Simulation summary

| Crystal | Case | Theory | Remark | Result |
|---|---|---|---|---|
| amorphous SiO2 with 4.1 OH per nm² | reaction O-H* + AlHMe2 → O-AlHMe* + CH4 (AlHMe2 = hydridodimethylaluminium) at a full inhibitor layer of (dimethylamino)trimethylsilane (bound by SiMe3(NMe2) + H* → SiC3H9* + C2H7N; 2.8 per nm²), 1.45 nm² cell | HSE06-D3(BJ)//r2SCAN+rVV10 | not checked against measurements; one patch of a glass that a learned potential made; the slab has a lower form | energy of the transition state with respect to the separated reactants 0.20 eV; energy barrier with respect to the adsorbed state 0.91 eV; ΔE<sub>TS</sub>, inhibited minus uninhibited surface, each at its best site 1.16 eV; reaction energy to the adsorbed products, relative to the separated reactants -1.80 eV; reaction energy from the separated reactants to the separated products -1.97 eV |
| unpassivated a-Al<sub>2</sub>O<sub>3</sub> slab without adsorbates | reaction [C6H6N]* + Ru(tmm)(CO)3 → [C6H6N]Ru(tmm)(CO)2* + CO (Ru(tmm)(CO)3 = tricarbonyl(trimethylenemethane)ruthenium) at a full inhibitor layer of aniline (bound by aniline → C6H6N* + H*; 2.7 per nm²), 1.11 nm² cell | r2SCAN+rVV10 | an unconfirmed saddle; one patch of a glass that a learned potential made | atoms-in-molecules (AIM) charge of the reacting N atom at the transition state -1.46 e; atoms-in-molecules (AIM) charge of the reacting Ru atom at the transition state 0.87 e; atoms-in-molecules (AIM) charge of the reacting C atom at the transition state 1.12 e |
| amorphous HfO<sub>2</sub> surface bearing 6.7 OH groups per nm² | reaction O-[C8H11O2Si]* + HfCp(NMe2)3 → O-Hf(C5H5)(NMe2)2* + [C8H11O2Si]NMe2* (HfCp(NMe2)3 = (cyclopentadienyl)tris(dimethylamido)hafnium) at a full inhibitor layer of trimethoxy(phenyl)silane (bound by SiPh(OMe)3 + H* → SiC8H11O2* + CH4O; 2.5 per nm²), less one molecule per cell,, 1.19 nm² cell | ωB97M-V//r2SCAN+rVV10 | not checked against measurements; an unconfirmed saddle; one patch of a glass that a learned potential made; other bonds change too; the reference layer relaxed to a lower form | energy of the transition state with respect to the separated reactants 0.64 eV; energy barrier with respect to the adsorbed state 1.90 eV |
| bare Cu(111) | trichloro(cyclopentadienyl)hafnium adsorbed on a full inhibitor layer of acetic acid (bound by AcOH → C2H3O2* + ½ H2; 6.7 per nm²), 1.48 nm² cell | optB88-vdW//r2SCAN+rVV10 | not checked against measurements | molecular E<sub>ads</sub>, negative for exothermic adsorption -0.55 eV |
| pristine W(110) | H2 adsorbed on a full inhibitor layer of ethanethiol (bound by EtSH → C2H5S* + ½ H2; 6.1 per nm²), 1.48 nm² cell | transition-state theory on rev-vdW-DF2//r2SCAN+rVV10 | r2SCAN+rVV10 missed its lab check on layers' densities and losses | 150 °C rate constant for desorption as the intact molecule, as log10(k/s⁻¹) 11.5; 250 °C rate constant for desorption as the intact molecule, as log10(k/s⁻¹) 11.4; 350 °C rate constant for desorption as the intact molecule, as log10(k/s⁻¹) 11.3; 450 °C rate constant for desorption as the intact molecule, as log10(k/s⁻¹) 11.2 |
| pristine Ru(0001) | (1,3-cyclohexadiene)(methylcyclopentadienyl)iridium adsorbed, 1.01 nm² cell | optB88-vdW//r2SCAN+rVV10 | not checked against measurements; crowded by its periodic images; the adsorbed molecule has a nearly broken bond | molecular E<sub>ads</sub>, negative for exothermic adsorption -2.99 eV |
| O-terminated TiN(111) with 1 ML O on the sites of the next N layer and H on 1/3 of the O atoms | reaction C5H13O2Si* + H2 → C5H14O2Si + H* at a full inhibitor layer of trimethoxy(propyl)silane (bound by Si(nPr)(OMe)3 + H* → SiC5H13O2* + CH4O; 1.8 per nm²), 1.62 nm² cell | rev-vdW-DF2//r2SCAN+rVV10 | r2SCAN+rVV10 missed its lab check on layers' densities and losses; a lower path may exist | energy barrier with respect to the adsorbed state 2.81 eV; energy of the transition state with respect to the separated reactants 2.71 eV |
| bare cubic TaN(100), distorted | reaction Hf(NMe2)4 → C8H23HfN4* + H* (by C-H scission, on the surface's metal atoms; Hf(NMe2)4 = tetrakis(dimethylamido)hafnium) at a full inhibitor layer of ethanol (bound by EtOH → C2H5O* + ½ H2; 7.8 per nm²), less one molecule per cell,, 1.54 nm² cell, gas at 10 Pa | transition-state theory on r2SCAN+rVV10 | not checked against measurements; its electronic state is in doubt; the ideal slab's distortion is peculiar to this cell; with estimated vibrations | Arrhenius activation energy of the reaction from the adsorbed state at 250 °C 2.34 eV; log₁₀ of the Arrhenius prefactor for the surface reaction starting from the adsorbed state, in s⁻¹, at 250 °C 6.6; log10 k<sub>fwd</sub> (k<sub>fwd</sub> in s⁻¹, adsorbed reactant) at 250 °C -15.9 |
| wurtzite CoO(0001) with 5.7 bridging OH per nm² (a model of cobalt's native oxide) | reaction O-H* + Mo(PhEt)2 → O-Mo(PhEt)(PhEt·H)* (Mo(PhEt)2 = bis(ethylbenzene)molybdenum), 1.40 nm² cell, gas at 10 Pa | transition-state theory on HSE06-D3(BJ)//r2SCAN+rVV10 | r2SCAN+rVV10 missed its lab check on sticking probabilities; a lower path may exist; the product can fall back, so it assumes a further step that takes 1 s; with estimated vibrations | lg(r<sub>net</sub> / s⁻¹) per site, competing pathways excluded, T = 150 °C -16.7; lg(r<sub>net</sub> / s⁻¹) per site, competing pathways excluded, T = 250 °C -16.3; lg(r<sub>net</sub> / s⁻¹) per site, competing pathways excluded, T = 350 °C -15.9; lg(r<sub>net</sub> / s⁻¹) per site, competing pathways excluded, T = 450 °C -15.7 |